Simulation summary

crystal; symmetry; system; functional; remark; result
gaseous TiCl3(NHMe); -; name: trichloro(methylamido)titanium; r2SCAN-D4//ωB97X-D3(BJ); "not checked against measurements; the ion is at best metastable"; IP_ad 8.94 eV
reaction HiPr-amd* → iPr-amd* + H* on Si-terminated CoSi2(111); -; HiPr-amd: N,N'-diisopropylacetamidine, iPr-amd: N,N'-diisopropylacetamidinate; RPBE//rev-vdW-DF2; not checked against measurements; ΔrE for separately adsorbed species 0.31 eV
amorphous-phase InGaZnO4; -; "O atom (bonded to 1 In, 1 Ga and 1 Zn; 2.74 Å from the defect) at an O vacancy holding one H (charge +1; as H on metal; the missing O was bonded to 1 In, 1 Ga and 1 Zn; nearest metals Ga at 2.0 Å, Zn at 2.0 Å, In at 2.5 Å, Zn at 3.2 Å and In at 3.4 Å)"; HSE06 on r2SCAN geometries; "such values missed their lab check; a learned potential made the glass"; ¹⁷O quadrupole coupling C_Q (eQV_zz/h) 5.58 MHz
gaseous InOI; -; name: iodooxoindium; CCSD(T)//ωB97X-D3(BJ); not checked against measurements; "IP_vert 9.38 eV; adiabatic ionisation potential (AIP) for forming the rearranged cation 7.84 eV; adiabatic electron affinity EA_ad 2.05 eV"
adsorbate-free Co(0001); -; "surface Co atom (bonded to 9 Co, and to N of the adsorbate; 0.1 Å above the adsorbate-free surface's top heavy atom) beside intact adsorbed aniline, coverage 1.19 per nm²"; PBEsol ΔSCF on r2SCAN+rVV10 geometries; "its lab check passed, but had no case like this; its calibration, in a metal, may not carry over; about the mean of a spin-split line"; Co 2p3/2 BE (vs. EF, one-point calibration to experiment) 778.21 eV
zinc-blende gallium arsenide; F-43m; Ge_As center, in its lowest form at each charge; r²SCAN; -; "charge-state -1 relaxation volume, Fermi level pinned to the valence band edge 1.2 Å^3; relaxation volume ΔV_rel of the -1 charge state, Fermi energy at the conduction band edge -16.5 Å^3; linear strain dependence of the formation energy under in-plane biaxial tension on (001), defect charge -1, Fermi level pinned at the valence band edge -6 meV/%; linear coefficient of E_f(ε) for uniaxial stress in the [110] direction, ε > 0 in tension, charge state -1, εF at the VBM -3 meV/%"
amorphous In-Zn oxide (In:Zn = 1:5); -; "H atom (neighbours In at 1.74 Å (which has 4 O), In at 2.35 Å (4 O); nearest O at 2.85 and 2.97 Å) at an O vacancy holding two H (charge 0; as two H on metals; the missing O was bonded to 3 In; nearest metals In at 2.0 Å, In at 2.3 Å, In at 2.8 Å, Zn at 3.5 Å and Zn at 3.6 Å)"; HSE06 on r2SCAN geometries; "such values missed their lab check, which had only other elements; a learned potential made the glass"; "²H NMR quadrupolar coupling parameter C_Q 0.064 MHz; quadrupolar asymmetry parameter ηQ 0.12"
amorphous Al2O3 with a surface OH density of 7.2 nm⁻²; -; "surface O atom (bonded to H and 2 Al; donating an H bond to O; 2.6 Å below the adsorbate-free surface's top heavy atom) beside intact adsorbed ZrCl4, coverage 0.90 per nm²"; PBEsol ΔSCF on r2SCAN+rVV10 geometries; "its lab check passed, but had no case like this; one small patch, and a learned potential made the glass; the surface is metastable, as it has a lower form; a bond of the surface opens"; "O 1s binding energy (referenced to the vacuum level of the adsorbate-free surface, calibrated to one measured line) 537.78 eV; O 1s CLS relative to the substrate component 1.74 eV"
the aqueous cleavage of the Si-N bond of Si(CH3)(OH)2-NHSiH3 (a cluster model of SiCN) by HF; -; 3 further explicit waters, etchant at 1 mol/L, associative path; r2SCAN-D4/SMD//B3LYP-D4; "this method missed its lab check; the change with temperature is unreliable; ωB97M-V's Si-N barriers are far below those from measured etch rates"; log10 of the Eyring rate constant per bond (s⁻¹) at 80 °C and 1 M etchant 4.7
polar orthorhombic (Pca21) ZrO2 with Ba on 3.12% of the cation sites and compensating vacancies on 1.56% of the O sites; -; clamped to the polar phase's (001) plane at +3% biaxial strain, in its own lowest orientation, one quasi-random Zr31BaO63 cell; r2SCAN+rVV10; not checked against measurements; energy above the polar Pca2_1 film -25.5 meV per formula unit
reaction Ru(dmpd)2* + O* → Ru(dmpd)* + CH3C(CH2)CHC(CH2)(CH3)O* on Ru(10-15); -; dmpd: 2,4-dimethylpentadienyl; optB88-vdW//rev-vdW-DF2; "the same calculation in rev-vdW-DF2 missed its lab check; a much lower path may exist; only an estimate, as no saddle converged"; barrier height from the separately adsorbed reactants 2.50 eV
TiCl3⁺ + I dissociation pathway of isolated TiCl3I⁺; -; -; ωB97M-V//ωB97X-D3(BJ); not checked against measurements; 0 K dissociation energy 1.53 eV
WCl3 (tungsten(III) chloride); R-3; -; RPBE//rev-vdW-DF2; "not checked against measurements; has imaginary modes; open d shells are described poorly without a U"; ΔHf(298 K) from W(s) and Cl2(g, 1 bar), harmonic approximation -0.676 eV/atom
Si(001)-2×1 with adsorbed H on all spectator sites; -; band of the Sn-Si stretch of SiH2 bonded to Cl and Sn (one mode per cell) at the reacting site after the step SiH2Cl2(g) → SiH2Cl* + Cl* (at the two atoms of one dimer (bare Si and bare Sn)), 2.4 nm² cell; rev-vdW-DF2; the product may have lower forms; wave number (harmonic) 288 cm^-1
NiSi; Pnma; Pd on Ni's site; RPBE; not checked against measurements; "formation energy relative to the most stable Pd site in the extreme Ni-rich limit, where a native defect has zero formation energy 0.26 eV; formation energy relative to the most stable Pd site in the extreme Si-rich limit, where a native defect has zero formation energy 0.00 eV; formation energy relative to the most stable Pd site, at the midpoint of the chemical potential range 0.00 eV"
aqueous oxidation of the Ge-H bond of GeH(GeH3)2-H (a cluster model of germanium) by H2O2 with NH3; -; 3 further explicit waters, etchant at 1 mol/L, its parts already together, one-step oxidation; LC-ωPBE-D3(BJ)/SMD//B3LYP-D4; this method missed its lab check; "relative Gibbs energy of the pre-reactive complex (25 °C, separated reactants as zero) 21.3 kJ mol⁻¹; Gibbs energy of the transition state relative to the separated reactants (Ge-O forms, H-O forms, Ge-H breaks, O-O breaks and H transfer, 25 °C) 174.7 kJ/mol; relative Gibbs energy of the post-reaction complex (25 °C, separated reactants as zero) -335.6 kJ mol⁻¹"
the gas-phase dissociative electron attachment e⁻ + BHF2 → BHF + F⁻; -; -; PBE0-D3(BJ)//ωB97X-D3(BJ); not checked against measurements; thermochemical reaction threshold ΔE(0 K) 4.01 eV
bare Ag(111) substrate; -; ordered monolayer of the phosphonic acid C4H11O3P (R-PO(OH)2 → RPO3H* + ½ H2, R = butyl), 4.63 molecules per nm², 1 per cell; r2SCAN+rVV10 on rev-vdW-DF2 geometries; "this kind of calculation missed its lab check; such changes were mostly too negative"; Φ_coated − Φ_uncoated -0.71 eV
In-Ga-Zn oxide (amorphous, 4:1:1 metal atomic ratio); -; "In atom (neighbours O at 2.05, 2.14, 2.15, 2.17 and 2.19 Å; nearest metal In at 3.25 Å; 5.21 Å from the defect) at an O vacancy holding one H (charge 0; as H on metal; the missing O was bonded to 3 In and 1 Ga; nearest metals In at 2.1 Å, In at 2.4 Å, Ga at 2.6 Å, In at 3.0 Å and In at 3.0 Å)"; r²SCAN; "not checked against measurements; a learned potential made the glass; this method's Ga and In couplings were 30 to 70% too small in two measured radicals; the isotropic part lacks core polarization; this form is never the stable one in HSE06"; "A_iso(¹¹⁵In) 67.4 MHz; principal value of A(¹¹⁵In) with the smallest magnitude 64.5 MHz; middle eigenvalue of the In-115 hyperfine matrix (ordered by magnitude) 64.6 MHz; ¹¹⁵In A-tensor principal value (largest by absolute value) 73.0 MHz"
polar orthorhombic (Pca21) ZrO2 with Sc on 3.12% of the cation sites and F on 1.56% of the anion sites; -; stress-free, one quasi-random Zr31ScO63F cell, uniform polarization reversal through the tetragonal structure; r2SCAN+rVV10; "this method missed its lab check; real films switch at far lower fields"; "homogeneous-switching coercive field from the path's steepest slope, forward 11.4 MV/cm; Ec,int from the path's maximum slope, backward direction 10.6 MV/cm"
wurtzite AlN co-doped with Sr (4.17% of cation sites) and Ti (4.17% of cation sites); -; stress-free, one quasi-random Al44Sr2Ti2N48 cell; HSE; the same calculation in r2SCAN+rVV10 missed its lab check; "ordinary component of the high-frequency dielectric tensor, E ⊥ c 4.37; ε∞,∥ 4.56"
thermal ALD of Mo on Mo(110) from Mo(CH2CHCH2)Cp(CO)2, then HI, then H2; -; doses: 10 Pa for 2 s then 100 Pa for 10 s then 100 Pa for 10 s, with 5 s purges; a mean-field microkinetic model on rev-vdW-DF2 (worse than guessing on published processes); "this model missed its lab check; the precursor already loosens a ligand as it lands; the model has no sink for the precursor's carbon, so any that stays limits growth; no growth of Mo, with solid C favoured; that may be false, as this functional puts deposition too far uphill"; "net areal density of Mo atoms added per cycle at 100 °C 0.00 atoms/nm²; net areal density of Mo atoms added per cycle at 300 °C 0.00 atoms/nm²"
gas-phase reaction CH3CH2SH + cyclo[CH2SiH2CH2SiH2] → CH3CH2SSiH2CH2SiH2CH3; -; "second reactant: a molecular model of a carbosilane ring of two Si; surface modeled: a low-k organosilicate"; CCSD(T)//ωB97X-D3(BJ); not checked against measurements; ΔrH(298 K) -137.3 kJ mol⁻¹
near-interfacial H_i defect in an a-SiO2/a-InGaZnO4 stack; -; 4.1 Å into the amorphous SiO2 from interface 2, bonded to 1 O at charge +1, bonded to 1 Si at charge -1; HSE; "one site in one model; a metastable level; not converged with the cell's size; this method missed its lab check"; "ε(0/-1) − E_VBM, a-InGaZnO4 2.42 eV; EC − Et (0/-1, a-InGaZnO4) 0.20 eV; ε(0/-1) − E_VBM, a-SiO2 3.30 eV; EC − Et (0/-1, a-SiO2) 4.17 eV"